DFT results

a-In–Ga–Zn–O with cation ratio In:Ga:Zn = 3:1:1, O atom (of a hydroxyl; neighbours Zn at 1.94 Å (which has 4 O), In at 2.29 Å (5 O), In at 2.33 Å (6 O); H at 0.969 Å; 0.97 Å from the defect) at interstitial H (charge +1; as a hydroxyl; nearest metals Zn at 2.3 Å, Zn at 2.5 Å, In at 2.6 Å, In at 2.8 Å and In at 2.8 Å), convolved with a 1 eV broadening function, energies calibrated on the observed peak of ZnO by r2SCAN with a full core hole (remark: such values missed their lab check; a learned potential made the glass; includes a lasting rearrangement of the glass) => rising-edge energy at 0.25 Mb in the O K-edge absorption spectrum 533.23 eV, absorption-weighted mean photon energy ⟨E⟩ at the O K edge from 528 to 548 eV 539.53 eV, position of the 1st of 3 absorption peaks at the O K edge 535.5 eV, energy of the 2nd of 3 peaks in the O K-edge XANES 538.2 eV, energy position of peak 3 of 3 in the O K-edge absorption spectrum 545.0 eV